DFT results

Crystal & Space group & Case & Functional & Remark & Mean Fermi velocity vF [×10⁵ m/s] \\
\hline
orthorhombic PdNiTe & Pnma & r2SCAN-relaxed structure, b < c < a & DFT-r2SCAN & - & 4.49 \\
hexagonal Pd3La7 & P6_3mc & structure optimized with r2SCAN & LAK & - & 2.12 \\
Ni3C & R-3c & r2SCAN structure & DFT-PBEsol & - & 2.91 \\
orthorhombic RuYB2 & Pnma & DFT-r2SCAN optimised structure, b0 < a0 < c0 & DFT-HSE06 & - & 2.58 \\
trigonal Y2CH2 & P-3m1 & structure optimized with r2SCAN & LAK & its Fermi surface is small, so slight doping could change this greatly & 3.51 \\
hexagonal RuScSi & - & structure optimized with r2SCAN & DFT-r2SCAN & - & 4.46 \\
SrSn & Cmcm & r2SCAN structure, axes c < a < b & LAK & - & 5.09 \\
tetragonal GaCaN & P4/nmm & structure optimized with r2SCAN & DFT-PBEsol & - & 8.68 \\
rhombohedral Co3ZrB2 & R-3m & structure optimized with r2SCAN & LAK & - & 3.77 \\
orthorhombic La2Li2Si3 & Cmcm & r²SCAN geometry, a < c < b setting & LAK & - & 4.31 \\
cubic Rh (elemental rhodium) & Fm-3m & structure optimized with r2SCAN & DFT-HSE06 & - & 8.63 \\
rhombohedral Zn7Nb6 & R-3m & structure optimized with r2SCAN & LAK & - & 3.65 \\
B2 ScRh & Pm-3m & r2SCAN structure & LAK & - & 7.38 \\
Chevrel phase InMo6Se8 & R-3 & r2SCAN structure & LAK & - & 1.77 \\
orthorhombic Ni3Hf2Si4 & Cmce & r²SCAN geometry, a < c < b setting & DFT-r2SCAN & - & 4.20 \\
YOsB4 & Pbam & r2SCAN structure, axes c < a < b & DFT-HSE06 & - & 5.79 \\
monoclinic AlAu & P2_1/m & DFT-r2SCAN optimised structure, b0 < a0 < c0 & DFT-PBEsol & - & 11.3 \\
hexagonal RhTe (rhodium monotelluride) & P6_3/mmc & structure optimized with r2SCAN & DFT-PBEsol & - & 6.77 \\
orthorhombic Rh5Sr2B4 & Fmmm & r2SCAN-relaxed structure, a < b < c & DFT-r2SCAN & - & 4.31 \\
m-tantalum trisulphide & - & DFT-r2SCAN optimised structure, b0 < a0 < c0 & LAK & without dispersion, so weakly bound layers or chains may lie too far apart & 5.72 \\
cubic TlLa3C & Pm-3m & structure optimized with r2SCAN & r2SCAN + SOC & - & 3.21 \\
BaMo3Se3 & P63/m & r2SCAN structure & DFT-r2SCAN & - & 5.23 \\
CaRh2Si2 & I4/mmm & r2SCAN structure & r2SCAN + SOC & - & 7.09 \\
C40 tantalum disilicide & P6_222 & structure optimized with r2SCAN & DFT-r2SCAN & - & 5.39 \\